{"formula": "a-InGaZnO4 (low density, 4.75 g/cc)", "case": "O atom (neighbours Zn at 1.91 Å (which has 3 O), In at 2.10 Å (5 O), In at 2.10 Å (4 O); 2.87 Å from the defect) at an O vacancy (charge 0; the missing O was bonded to 2 In, 1 Ga and 1 Zn; nearest metals Zn at 1.8 Å, Ga at 1.9 Å, In at 2.6 Å, In at 2.6 Å and Ga at 3.3 Å)", "xc": "HSE06 on r2SCAN geometries", "remark": "such values missed their lab check; a learned potential made the glass", "NQCC C_Q for ¹⁷O [MHz]": 6.00, "asymmetry η_Q of the quadrupole coupling tensor": 0.40}